First-principles data

Within r²SCAN, Ca4GaSn3 (space group Pmm2) is found to have a mean interband ε2 from 800 to 2500 nm of 8.5.
Within r²SCAN, Mg3CuAg4 (space group I4/mmm) is found to have a mean Bader charge (Mg) of 1.56 e, a mean Bader charge (Cu) of -0.09 e and a mean Bader charge (Ag) of -1.15 e.
Within r2SCAN+rVV10, FrMgP (space group P4/nmm) is found to have a field gradient Vzz (Fr) of 6.53 ×10²¹ V/m², a field gradient's asymmetry (Fr) of 0.00, a field gradient Vzz (Mg) of 0.82 ×10²¹ V/m², a field gradient's asymmetry (Mg) of 0.00, a quadrupole coupling size (Mg) of 3.94 MHz and a highest NQR line (Mg) of 1.18 MHz.
MgPd4Bi (space group C2/m) was studied in r²SCAN, where its elastic constant (C46) equals -2.2 GPa.
SrSn2F6 (space group C2/c) was studied in r²SCAN, where its mean electron mass equals 1.00 electron masses.
Within r2SCAN+U, TlSr2PuBr8 (space group P2/m) is found to have an energy above hull of 50 meV/atom and a density of 4.52 g/cm³.
CsNaGa2H8 (space group R-3) was studied in HSE, where its theoretical least direct gap equals 6.44 eV and its theoretical band gap with spin-orbit coupling equals 6.23 eV.
Within r²SCAN, LaCu2In2 (space group C2/m) is found to have a quadrupole coupling size (Cu) of 22.1 MHz, a highest NQR line (Cu) of 11.2 MHz, a field gradient Vzz (In) of -14.6 ×10²¹ V/m², a field gradient's asymmetry (In) of 0.39, a quadrupole coupling size (In) of 273 MHz and a highest NQR line (In) of 45.0 MHz.
Within r²SCAN, MnP-type IrSi is found to have an interband ε2 (3 eV) of 13 and an interband ε2 (5 eV) of 12.
Within HSE, CsY(SeO4)2 (space group P-3) is found to have a theoretical least direct gap of 6.28 eV and a theoretical band gap with spin-orbit coupling of 6.27 eV.
Within r²SCAN, La3In3Al (space group C2/m) is found to have a shear modulus of 27.6 GPa, a Young's modulus of 70.6 GPa, a Poisson ratio of 0.28, a density of 6.22 g/cm³, a hydrostatic bulk modulus of 53.3 GPa and a universal anisotropy index of 0.94.
Within r²SCAN, Ti3VIn2C2 (space group P3m1) is found to have an energy of formation of -0.70 eV per atom.